| Compound | Symmetry | Case | Functional | Remark | Result |
|---|---|---|---|---|---|
| trigonal AuCu7Sn8 | No. 164 | neutral Cu vacancy (site 2 of 4), 48 atoms/cell | HSE12s | - | DOS near E_F (about ±0.4 eV) 0.290 states/eV per atom |
| δ-MoN | No. 186 | substitutional Li impurity at the Mo site (site 1 of 2), 1 in every 16 substituted | r2SCAN+SOC | - | DOS near E_F (about ±0.4 eV) 0.398 states/eV per atom |
| hexagonal HfTa2Nb3N6 | No. 187 | - | DFT-LDA | - | DOS near E_F (about ±0.4 eV) 0.231 states/eV per atom |
| monoclinic VMo2NbS8 | No. 8 | neutral S-on-Mo antisite defect (site 1 of 2), 24 atoms/cell | rVV10 | - | DOS near E_F (about ±0.4 eV) 0.495 states/eV per atom |
| Ta3W | P4/mmm | neutral Ta vacancy (next to 4 Ta and 4 W), 32-atom cell, W-rich | r2SCAN+SOC | doubtful: it includes the strain energy of another functional's geometry | defect formation enthalpy ΔH_f 3.79 eV |
| tetragonal Ca2NiAgC | No. 123 | - | hybrid DFT (HSE06) | - | bulk elastic modulus 68 GPa |
| GeS | - | sheet | HISS | doubtful | ionization potential (IP) 7.42 eV |
| orthorhombic TaAu5 | No. 38 | substitutional Mo impurity at the Ta site, 1 in every 6 substituted | r2SCAN+SOC | - | DOS near E_F (about ±0.4 eV) 0.508 states/eV per atom |
| YRuGa | P-6m2 | neutral Y-on-Ga antisite, 36-atom cell, from the pure elements | DFT (PBEsol) | - | defect formation enthalpy ΔH_f 1.13 eV |
| monoclinic Au5Ag2In3(001) slab | No. 15 | 7.7 Å thin film | DFT (r2SCAN) | - | DOS near E_F (about ±0.2 eV) 0.351 states/eV per atom |
| rhombohedral SnGe6Si | No. 146 | - | DFT (r2SCAN) | - | DOS near E_F (about ±0.4 eV) 0.135 states/eV per atom |
| rhombohedral Sr8Ir4CoPt3 | No. 160 | - | DFT (PBEsol) | - | mean atomic volume 32.0 Å^3/atom |